Formula  System  Theory  Remark  Result
underdense amorphous InGaZnO₄ of density 5.24 g/cm³  Ga atom (with a share of the trapped electrons; neighbours O at 1.86, 1.89 and 1.95 Å; nearest metal Ga at 2.58 Å; 1.44 Å from the defect) at an O vacancy holding one H (charge -1; as H on metal; the missing O was bonded to 2 Ga and 1 Zn; nearest metals Ga at 1.4 Å, Ga at 1.4 Å, Zn at 1.9 Å, Ga at 3.8 Å and In at 3.8 Å)  HSE06 ΔSCF on r²SCAN geometries  not checked against measurements; a learned potential made the glass; metals trap two of the electrons, and in HSE06 such forms are almost never as stable as charge +1; without the cell's charged background, about 0.2 eV higher per unit of positive charge  core-level Ga 2p binding-energy shift (relative to its element's mean in the defect-free film) -0.44 eV
Ga-Zn-O in the amorphous phase (Ga:Zn at. ratio 5:1)  Ga atom (with a share of the trapped electrons; neighbours O at 1.90, 1.90 and 1.96 Å; H at 1.86 Å; nearest metal Ga at 2.43 Å; 1.58 Å from the defect) at an O vacancy holding one H (charge -1; as H on metal; the missing O was bonded to 3 Ga; nearest metals Ga at 1.6 Å, Ga at 1.8 Å, Ga at 2.1 Å, Ga at 3.4 Å and Ga at 3.4 Å)  LAK ΔSCF on r²SCAN geometries  not checked against measurements; a learned potential made the glass; metals trap two of the electrons, and in HSE06 such forms are almost never as stable as charge +1; without the cell's charged background, about 0.2 eV higher per unit of positive charge  core-level Ga 2p binding-energy shift (relative to its element's mean in the defect-free film) -0.34 eV
Ga₂O₃ with an amorphous structure  metal with a share of the trapped electrons at interstitial H (charge -1; with two electrons trapped on metals)  r²SCAN ΔSCF  not checked against measurements; a learned potential made the glass; without the cell's charged background, about 0.2 eV higher per unit of positive charge; most sites include a lasting rearrangement of the glass; most sites are probably less stable than at charge +1  core-level Ga 2p binding-energy shift (relative to its element's mean in the defect-free film, mean over 29 sites where that is Ga) -0.55 eV; core-level Ga 2p binding-energy shift (relative to its element's mean in the defect-free film, lowest of 29 sites where that is Ga) -1.20 eV; core-level Ga 2p binding-energy shift (relative to its element's mean in the defect-free film, highest of 29 sites where that is Ga) 0.09 eV; core-level Ga 2p binding-energy shift (relative to its element's mean in the defect-free film, mean over the 20 sites where it's bonded to 3 O) -0.57 eV; core-level Ga 2p binding-energy shift (relative to its element's mean in the defect-free film, mean over the 8 sites where it's bonded to 4 O) -0.57 eV